{"formula": "ZrTaAlC", "sg": "Imm2", "xc": "r2SCAN meta-GGA", "mean distance from Zr to its 3 nearest neighbours [Å]": 2.276}